| crystal | system | theory | remark | result |
|---|---|---|---|---|
| CH3N/CoSi2(110) with mixed Co/Si termination | - | optB88-vdW//rev-vdW-DF2 | the same calculation in rev-vdW-DF2 missed its lab check | formation energy referenced to gas-phase CH4, NH3 and H2 -0.01 eV |
| Rh(CO)/RhAl(110) with mixed Al/Rh termination | - | rev-vdW-DF2 | this method missed its lab check | formation energy (reference phases: Rh(s), CH4(g), H2O(g), H2(g)) 1.74 eV |
| F dopant at the O site of amorphous In-Ga-O with cation ratio In:Ga = 1:1 | at an O site with original bond lengths of 1.90 and 1.92 Å (Ga–O) and 2.24 Å (In–O), E_F at the CBM, relative to ½F2 and ½O2 | HSE06 (relaxed in HSE06) | a learned potential made the glass; not checked against measurements; one site in one model; may include the glass's own relaxation | formation energy in charge state +1 -0.77 eV; formation energy in charge state -1 0.53 eV |
| F occupying the oxygen site in amorphous 1:1:2 In-Ga-Zn oxide | at an O site with original bond lengths of 1.84 and 1.88 Å (Ga–O) and 1.97 Å (Zn–O), E_F at the CBM, relative to ½F2 and ½O2 | HISS | a learned potential made the glass; not checked against measurements; one site in one model | formation energy in charge state -1 0.99 eV |
| Al(CH3)I* on Mo(111) | - | optB88-vdW//rev-vdW-DF2 | the same calculation in rev-vdW-DF2 missed its lab check; some starts fell apart, so it may be short-lived | formation energy (reference phases: Al(s), CH4(g), HI(g), H2(g)) -3.29 eV |
| an O vacancy near the interface of amorphous HfO2 on monolayer MoS2 | 4.2 Å into the amorphous HfO2 from interface 1, at a site bonded to 3 Hf, Fermi level at the VBM of monolayer MoS2, against O2 molecules | r²SCAN+rVV10 | one site in one model; not checked against measurements | defect formation energy in charge state +1 4.02 eV; defect formation energy in charge state 0 6.36 eV |
| interstitial O in amorphous In-Zn oxide (In:Zn = 1:2) | at a site where it rests at charge 0 as a peroxide ion, with O bonded to Zn at 1.97 Å, In at 2.09 Å, and O bonded to Zn at 2.06 Å, Zn at 2.12 Å, Zn at 2.18 Å, Fermi level at the conduction band minimum, against ½O2 | r2SCAN meta-GGA | a learned potential made the glass; not checked against measurements, and a related check on crystals missed; a single hole may be bound too weakly; one site in one model; a lower form of another sort isn't counted | formation energy in charge state -1 0.41 eV |
| F occupying the oxygen site in underdense a-InGaZnO4 (ρ = 4.75 g cm⁻³) | fourfold oxygen site, bonds before substitution 1.84 and 2.02 Å to Ga, 2.25 Å to In and 2.35 Å to Zn, ε_F at the CBM, ½F2 and ½O2 as references | DD-PBE0 | a learned potential made the glass; not checked against measurements; one site in one model | formation energy in charge state +1 -0.03 eV |
| N occupying the oxygen site in amorphous 1:4:1 In-Ga-Zn oxide | O site, originally CN = 3 with r(O–Ga) = 1.80, 1.81, 2.03 Å, E_C − E_F = 0, w.r.t. ½N2 and ½O2 | r2SCAN meta-GGA | a learned potential made the glass; not checked against measurements, and a related check on crystals missed; one site in one model | formation energy in charge state -1 4.35 eV |
| F dopant at the O site of amorphous In-Ga-O with cation ratio In:Ga = 1:2 | O site whose first shell was Ga (1.93, 1.95, 1.97 Å) and In (2.15 Å), electron chemical potential at the CBM, atomic chemical potentials set by ½F2 and ½O2 | HSE06 hybrid DFT | a learned potential made the glass; not checked against measurements; one site in one model; may include the glass's own relaxation | formation energy in charge state +1 -0.78 eV |
| cyclo[C(CH2CH3)CHCH(O)CHCH]* on Ru(10-11) | - | optB88-vdW//rev-vdW-DF2 | the same calculation in rev-vdW-DF2 missed its lab check | formation energy referenced to gas-phase CH4, H2O and H2 4.79 eV |
| Cl on O's site in amorphous In-Ga oxide (In:Ga = 2:1) | at an O site originally bonded to In at 2.16 Å, In at 2.17 Å, In at 2.25 Å, In at 2.30 Å, Fermi level at the conduction band minimum, against ½Cl2 and ½O2 | DD-PBE0 | a learned potential made the glass; not checked against measurements; one site in one model; may include the glass's own relaxation | formation energy in charge state +1 2.22 eV; formation energy in charge state -1 4.01 eV |